DFT results

Within GGA-PBEsol, the (001) surface of CrIrCo2 in Cmcm (8.0 Å film) (remark: doubtful) is found to have an E_surf of 2.89 J/m2. CaMg2Rh in Pnma was studied in HISS, where its N(E) within ~0.4 eV of E_F equals 0.405 states/eV per atom. Within r²SCAN, a V(Si)^{×} center (5-fold site) in MgLa2Rh4Si3 in P-4m2 (30-atom supercell) is found to have a mean outward relaxation of the nearest neighbours around the defect of 0.067 Å and a largest host-atom relaxation distance of 0.303 Å. Within GGA-PBEsol, a Si(Ge) center (site 1 of 3) in La2Ni3PtGe4 in C222 (1 out of 12) is found to have a N(E) within ~0.4 eV of E_F of 0.601 states/eV per atom.